First-principles data

crystal & symmetry & system & method & result \\
\hline
AlSb & F-43m & Cu on Al's site at the Al core of the 30° Shockley partial, Burgers vector 1/6⟨112⟩, line along ⟨110⟩, glide plane (111), core structure: glide set, with its core atoms paired along the line, one defect per 17.5 Å of line & r²SCAN & distance from Cu to its nearest atom (in the bulk, charge -2) 2.54 Å; Löwdin charge of Cu (in the bulk, charge -2) 0.65 e \\
cadmium telluride (CdTe) & No. 216 & Cu_i at the 30° Cd-core Shockley partial, Burgers vector 1/6⟨112⟩, line along ⟨110⟩, glide plane (111), core structure: glide set, unreconstructed, one defect per 18.5 Å of line & r²SCAN & distance from Cu to its nearest atom (in the bulk, charge +1) 2.64 Å; Löwdin charge of Cu (in the bulk, charge +1) 0.50 e \\
aluminum arsenide (AlAs) & No. 216 & Cu_i at the As core of the full 60° dislocation, Burgers vector 1/2⟨110⟩, line along ⟨110⟩, glide plane (111), core structure: glide set, with a 5/7 ring and a single period, one defect per 16.1 Å of line & r²SCAN & distance from Cu to its nearest atom (in the bulk, charge +1) 2.49 Å; Löwdin charge of Cu (in the bulk, charge +1) 0.83 e \\